DFT results

monoclinic Ba3Pd3Zn3Ga2Si (Cm, no. 8) was studied in PET-OMAD-S (machine-learned potential), where its formation energy per atom equals -0.49 eV atom⁻¹.
Within DFT-LDA, monoclinic TiNbWN3 (Cm, no. 8) is found to have an electronic DOS in a window of about ±0.2 eV centered on the Fermi energy of 0.140 states/eV per atom.
Within r2SCAN meta-GGA, orthorhombic indium tantalate (Cmmm, no. 65) (biaxially strained by +3% in the (001) plane) is found to have a computed E_gap of 2.78 eV.
Within HSEsol, tetragonal CuAl5 (I4/mcm, no. 140) is found to have a V/N of 16.1 Å^3/atom.
hexagonal BaPtGa (P63/mmc, no. 194) was studied in DFT (PBEsol) (remark: without LO-TO splitting), where its highest Γ-point phonon frequency equals 192 cm⁻¹.
Within MACE-MPA-0 (machine-learned potential), Hf2ZrTaN4 (P3m1) is found to have a V/N of 11.5 Å^3/atom.
Pb3SnTi2O9 (P4mm) was studied in DFT (PBEsol) (remark: doubtful: it relaxed to a cell whose proportions differ from the given one's by over 8%; without LO-TO splitting), where its highest Γ-point phonon frequency equals 804 cm⁻¹.
Within WC, PtCd3 (P4/mmm) is found to have a computed E_gap of 0.00 eV.
Within HSE06 hybrid DFT, orthorhombic EuMg2Au (Cmcm, no. 63) is found to have a magnetization M of 1.79 μB/atom.
Within MACE-MPA-0 (machine-learned potential), Ta3As (Pm-3n) (remark: without LO-TO splitting) is found to have a highest Γ-point phonon frequency of 195 cm⁻¹.
cubic strontium hexafluorotitanate (Fm-3m, no. 225) was studied in TPSS, where its computed E_gap equals 5.12 eV.
Within rVV10, TiWS2Te2 (P3m1) is found to have a softest optical mode frequency at q = 0 (negative if unstable) of 21.57 cm⁻¹.